First-principles data

* (101)-oriented α-cristobalite SiO2 with 4.9 × 10¹⁴ surface Cl atoms/cm², O atom (in O3; bonded to 2 O) of reacted O3 (turned into ClO3 (with Cl from the slab, on Si)), coverage 0.61 per nm²: r2SCAN on r2SCAN+rVV10 geometries (remark: other products may be lower; less sure, as electrons probably drifted into a level that the hole pulls down) Bader atomic charge q(O) in the core-hole final state, hole charge counted 0.05 e, Bader electrons gained by the adsorbate upon core-hole creation (overestimates the charge transfer) 0.54
* monoclinic HfO2, W_Hf–Y_Hf complex, charge +1: r2SCAN net Bader charge of one oxygen atom located 1.2 Å from the centre of the defect -1.22 e, net Bader charge of one oxygen atom located 1.3 Å from the centre of the defect -1.15 e, net Bader charge of one oxygen atom located 2.4 Å from the centre of the defect -1.16 e, average Bader charge of 2 O atoms 2.6 Å from the defect center -1.31 e, net Bader charge of one oxygen atom located 2.7 Å from the centre of the defect -1.35 e, net Bader charge of one oxygen atom located 3.1 Å from the center of the defect, for the lower-valued of 2 kinds of site there -1.37 e